Calculated properties

Compound	Symmetry	Case	Functional	Remark	Result
tungsten adatom on the silicon-terminated (112) face of WSi₂ in the C11b structure	-	lowest-energy surface reconstruction found within the (1×1) cell	RPBE + transition-state theory with r2SCAN vibrations	the same calculation in r2SCAN missed its lab check on pure metals' adatoms; its lowest form is W on Si's site plus Si adatom; a lower path may exist; may depend on the cell's size; uses lower magnetic states in which it wasn't relaxed; this form of the face wouldn't be stable in equilibrium	log10 of the defect diffusivity along [11-1] in cm²/s at 300 °C -13.2
Al3Y	P63/mmc	Al on Y's site paired with one Y vacancy	r2SCAN + transition-state theory with r2SCAN vibrations	this method missed its lab check on diffusion in compounds	log₁₀ of the defect's own diffusivity parallel to c (cm²/s, not multiplied by defect concentration) at 300 °C -27.2